DFT results

## orthorhombic Sr₂PdO₃ [Immm], n-type carriers
r2SCAN + spin-orbit coupling results
remark: The undoped crystal's own electrons and holes change the coefficient by 10 μV/K or more up to 10¹⁹ per cm³ at 600 K and up to 10²⁰ at 900 K, and the second set's often at heavier doping and lower temperature too. Those values hang on the gap, and on giving electrons and holes the same relaxation time. r2SCAN usually makes a gap too narrow. HSE06 gives these bands a gap of 2.03 eV
Seebeck coefficient at 900 K (doping 1e+18 per cm³): -236 μV/K
Seebeck coefficient at 900 K (doping 1e+19 per cm³): -277 μV/K
Seebeck coefficient at 900 K (doping 1e+20 per cm³): -296 μV/K
Seebeck coefficient at 900 K (doping 1e+21 per cm³): -118 μV/K